{"compound": "ZrV3C4", "space_group": "No. 221", "method": "GFN1-xTB (tight binding)", "bulk modulus K [GPa]": 234}
{"compound": "Hf2GaPb3", "space_group": "P-4m2", "system": "at 3 GPa", "method": "HSE06", "computed bandgap energy [eV]": 0.00}
{"compound": "hexagonal Mn3Ge", "space_group": "P63/mmc", "system": "+1.2% biaxial strain in the (11-20) plane", "experimental value": "unstrained Mn3Ge (D0_22, I4/mmm): saturation moment per atom 0.23 μB (298 K, composition Mn3.4Ge)", "method": "r²SCAN", "net magnetization [μB per atom]": 2.66}
{"compound": "Sr4CaCdO6", "space_group": "C2/m", "method": "SevenNet-0 (machine-learned potential)", "volume per atom [Å3/atom]": 16.3}
{"compound": "MnCo2Sn3", "space_group": "No. 65", "system": "+1% biaxial strain parallel to (100)", "method": "LDA", "DOS within ~0.2 eV of E_F [states/eV per atom]": 0.737, "spin polarisation in the vicinity of the Fermi level [%]": -14.74, "maximum spin magnetic moment on a single atom [Bohr magnetons]": 2.605}
{"compound": "Sc4HfZrIn2", "space_group": "I4/mmm", "method": "HSE06", "computed bandgap energy [eV]": 0.00}
{"compound": "NiAl2", "space_group": "No. 225", "method": "RPA@r2SCAN", "ΔE_f [eV atom⁻¹]": -0.42}
{"compound": "MnCo3B2", "space_group": "No. 42", "method": "PBEsol", "Poisson's ratio (Voigt–Reuss–Hill average)": 0.289, "v_L (polycrystal) [km/s]": 7.320, "polycrystalline transverse sound velocity [km/s]": 3.991, "elastic Debye temperature θ_D [K]": 647.5}